Computed values

## bare Mo(110), surface Mo atom (bonded to 10 Mo, and to N of the adsorbate; 0.1 Å above the adsorbate-free surface's top heavy atom) beside intact adsorbed SiMe3(NHSiMe3), coverage 0.89 per nm²
r2SCAN on r2SCAN+rVV10 geometries results
Bader atomic charge q(Mo) in the electronic ground state: 0.10 e
Bader charge of Mo with the core hole (hole charge included): -0.32 e